Calculated properties

Compound  Case  Method  Remark  Integral adsorption energy per NH3, starting from the uncovered film (negative for exothermic uptake) [eV]
freestanding ZrO2 membrane with (100) faces and 6 cation layers, derived from the antipolar orthorhombic Pbca polymorph  indexed on a 10.1 × 5.3 × 5.1 Å cell, with 2 NH3 taken up on each face per 27 Å² cell  r2SCAN on r2SCAN+rVV10 geometries  not checked against measurements; the bare film is only metastable  -1.164